First-principles data

SiH₃* on Mo₃Si(110) (Si-terminated) with 14.8 F per nm² pre-adsorbed (periodic surface cell of 1.35 square nanometres) was studied in rev-vdW-DF2 (remark: this method missed its lab check on clean surfaces; the surface itself rearranges; the layer rearranges into a lower form than its reference; the layer has a lower arrangement that the search missed; may include a further rebuilding of the surface), where its formation energy (reference species: SiH₄(g), H₂(g)) equals -0.13 eV and its adsorption energy difference from the bare surface (positive if weaker) equals 1.05 eV.

Within r²SCAN+rVV10//rev-vdW-DF2, adsorbed O atom on C₆H₆-precovered Mo(321), C₆H₆ precoverage 1.2 × 10¹⁴ cm⁻² (periodic surface cell of 1.67 square nanometres) (remark: the same calculation in rev-vdW-DF2 missed its lab check on clean surfaces) is found to have a formation energy (reference species: H₂O(g), H₂(g)) of -2.08 eV.

Within optB88-vdW//rev-vdW-DF2, WCl on Si-terminated tetragonal WSi₂(112) in the presence of preadsorbed oxygen (14.5 × 10¹⁴ atoms/cm²) (periodic surface cell of 1.24 square nanometres) (remark: the same calculation in rev-vdW-DF2 missed its lab check on clean surfaces; the surface itself rearranges; the layer rearranges into a higher form than its reference, and a lower one may exist; the layer has a lower arrangement that the search missed; may include a further rebuilding of the surface) is found to have an E_form (ref. W(s), HCl(g), H₂(g)) of 0.37 eV and an adsorption energy difference from the bare surface (positive if weaker) of 1.48 eV.

CH₃O coadsorbed with acac on Ru(0001) (acac preadsorbed at 2.5 nm⁻²) (1.59 nm² cell, acac: acetylacetonate) was studied in optB88-vdW//rev-vdW-DF2 (remark: the same calculation in rev-vdW-DF2 missed its lab check on clean surfaces), where its ΔEf (vs. CH₄(g), H₂O(g), H₂(g)) equals 0.31 eV.